rock-salt magnesium selenide was studied in HSE06, where its ΔE<sub>f</sub> equals -1.40 eV per atom. As measured, it has a formation enthalpy of -272.3 kJ/mol (rocksalt, 298 K).